Simulation summary

Calculations on the cadmium hydride CdH₂ [No. 136] with r2SCAN yield a calculated density of 5.433 g/cm3, an a-axis lattice constant of 4.732 Å, a c lattice constant of 3.124 Å and an average nearest-neighbor distance at the 6-coordinate Cd site of 2.044 Å.
In experiments on SnTe (Fm-3m), the density is 6.48 g/cm³. With r2SCAN, we obtain for SnTe [P63/mmc] a calculated density of 6.208 g/cm3, a mean nearest-neighbour distance of 3.212 Å, an a-axis lattice constant of 4.397 Å, a c lattice constant of 7.869 Å and an average nearest-neighbor distance at the 6-coordinate Sn site of 3.212 Å.
With HSE06, we obtain for MgO₈Sb₄ [No. 2] a calculated density of 5.675 g/cm3, a mean nearest-neighbour distance of 2.035 Å, an a-axis lattice constant of 6.040 Å, a b-axis length of 6.041 Å, a c lattice constant of 6.478 Å and an average nearest-neighbor distance at the 6-coordinate Sb site of 2.281 Å.
Calculations on the Co-Ag-Sn compound Co₉AgSn₂ [No. 164] with PBEsol yield a calculated density of 9.759 g/cm3, a mean nearest-neighbour distance of 2.489 Å, an a-axis lattice constant of 4.119 Å, a c lattice constant of 10.14 Å and an average nearest-neighbor distance at the 14-coordinate Ag site of 2.667 Å.
When PuAl2 (Cu2Mg type, Fd-3m) is measured, the density is 8.06 g/cm³ (X-ray). With PBEsol, we obtain for the Pu-Al compound PuAl₂ [No. 191] (remark: not the ground state) a calculated density of 8.670 g/cm3, a mean nearest-neighbour distance of 2.804 Å, an a-axis lattice constant of 4.692 Å, a c lattice constant of 2.994 Å and an average nearest-neighbor distance at the 3-coordinate Al site of 2.709 Å.
Calculations on the Sc-Ti-Re-Al compound Sc₂Ti₂ReAl₃ [No. 119] with r2SCAN yield a calculated density of 5.538 g/cm3, a mean nearest-neighbour distance of 2.776 Å, an a-axis lattice constant of 4.577 Å, a c lattice constant of 12.96 Å and an average nearest-neighbor distance at the 8-coordinate Re site of 2.779 Å.
Calculations on C₆H₁₄N₂Te₁₀ [No. 2] with r2SCAN+D3(BJ) yield a calculated density of 4.078 g/cm3, a mean nearest-neighbour distance of 1.512 Å, an a-axis lattice constant of 5.958 Å, a b-axis length of 9.212 Å, a c lattice constant of 11.40 Å and a mean first-shell distance ⟨R⟩ for the Te site of 1.844 Å.
With r2SCAN, we obtain for the rubidium potassium tin chloride RbKSnCl₆ [No. 82] a calculated density of 2.925 g/cm3, a mean nearest-neighbour distance of 2.658 Å, an a-axis lattice constant of 7.099 Å, a c lattice constant of 10.28 Å and an average nearest-neighbor distance at the 6-coordinate Sn site of 2.448 Å.
Calculations on the barium silver indium silicide Ba₂Ag₄InSi₃ [No. 115] with r2SCAN yield a calculated density of 6.522 g/cm3, a mean nearest-neighbour distance of 2.822 Å, an a-axis lattice constant of 4.573 Å, a c lattice constant of 11.02 Å and a mean first-shell distance ⟨R⟩ for the Si site of 2.677 Å.
Calculations on the magnesium cerium palladium phosphide MgCePd₂P₂ [No. 164] with r2SCAN yield a calculated density of 6.973 g/cm3, a mean nearest-neighbour distance of 2.574 Å, an a-axis lattice constant of 4.146 Å and an average nearest-neighbor distance at the 3-coordinate Pd site of 2.442 Å.
With r2SCAN, we obtain for AsC₂V₄Zn [No. 187] a calculated density of 6.455 g/cm3, a mean nearest-neighbour distance of 2.175 Å, an a-axis lattice constant of 3.012 Å, a c lattice constant of 12.05 Å and an average nearest-neighbor distance at the 12-coordinate Zn site of 2.874 Å.
Calculations on Co3CuInSn [P3m1] with PBEsol yield a calculated density of 9.897 g/cm3, a mean nearest-neighbour distance of 2.541 Å, an a-axis lattice constant of 4.207 Å, a c lattice constant of 5.188 Å and an average nearest-neighbor distance at the 14-coordinate Sn site of 2.770 Å.